Crystal & Space group & System & Theory & Remark & Result \\
\hline
ScIr2Ge & I4/mmm & - & AM05 & - & D(E) averaged from about 0.4 eV below to about 0.4 eV above EF 0.259 states/eV per atom \\
ZrWSe4 & Cm & - & r²SCAN+rVV10 & - & D(E) averaged from about 0.4 eV below to about 0.4 eV above EF 0.469 states/eV per atom \\
HfZrGe4 & Amm2 & 1 + 1 superlattice & MS2 & - & D(E) averaged from about 0.4 eV below to about 0.4 eV above EF 0.296 states/eV per atom \\
Zr2SnPt & C2/m & superlattice with a 2 + 2 repeat & hybrid DFT (HSE06) & - & D(E) averaged from about 0.4 eV below to about 0.4 eV above EF 0.520 states/eV per atom \\
Sc3AsS2 & Immm & - & BEEF-vdW & - & D(E) averaged from about 0.4 eV below to about 0.4 eV above EF 0.488 states/eV per atom \\
Ba2PtCuBiSb & P-6m2 & superlattice with a 1 + 1 repeat & DFT (LDA) & - & D(E) averaged from about 0.4 eV below to about 0.4 eV above EF 0.463 states/eV per atom \\
FeRuAlP & Pmm2 & 2 + 2 superlattice & DFT (r2SCAN) & doubtful & D(E) averaged from about 0.4 eV below to about 0.4 eV above EF 0.487 states/eV per atom; electron spin polarization in an energy window around EF -19.88 %; largest atomic spin magnetic moment 2.553 μ_B \\
MgAlY6C2 & P4/mmm & 1 + 1 superlattice & DFT (PBEsol) & - & D(E) averaged from about 0.4 eV below to about 0.4 eV above EF 0.764 states/eV per atom; VRH shear modulus G 52.69 GPa; polycrystalline Young's modulus (Hill) 128.3 GPa; Poisson's ratio (Hill) 0.218; longitudinal sound velocity vl (polycrystalline) 5.806 km/s; polycrystalline transverse sound velocity 3.487 km/s \\
Hf2Zr2CuZnGa2 & R3m & 4 + 4 superlattice & optB88-vdW & - & D(E) averaged from about 0.4 eV below to about 0.4 eV above EF 0.687 states/eV per atom \\
MnAsTe2 & P-3m1 & superlattice with a 3 + 3 repeat & DFT (r2SCAN) & - & D(E) averaged from about 0.4 eV below to about 0.4 eV above EF 0.417 states/eV per atom; electron spin polarization in an energy window around EF -1.75 %; largest atomic spin magnetic moment 4.308 μ_B \\
CsKTl2Pb2 & P4mm & - & DFT (PBEsol) & - & D(E) averaged from about 0.4 eV below to about 0.4 eV above EF 0.377 states/eV per atom \\
RbEuO2 & R-3m & - & DFT (PBEsol) & - & D(E) averaged from about 0.4 eV below to about 0.4 eV above EF 1.085 states/eV per atom; electron spin polarization in an energy window around EF 100 %; largest atomic spin magnetic moment 6.052 μ_B \\
Zr4RhAg & Cmmm & - & WC & - & D(E) averaged from about 0.4 eV below to about 0.4 eV above EF 0.676 states/eV per atom \\
U2SbAsSe2 & P21/m & 2 + 2 superlattice & DFT (r2SCAN) & - & D(E) averaged from about 0.4 eV below to about 0.4 eV above EF 0.832 states/eV per atom; electron spin polarization in an energy window around EF 79.24 %; largest atomic spin magnetic moment 2.523 μ_B \\
Zr2Ti2Ag & Cmmm & 1 + 1 superlattice & DFT (r2SCAN) & - & D(E) averaged from about 0.4 eV below to about 0.4 eV above EF 1.072 states/eV per atom \\
V2InC & P63/mmc & - & MS2 & - & D(E) averaged from about 0.4 eV below to about 0.4 eV above EF 0.666 states/eV per atom \\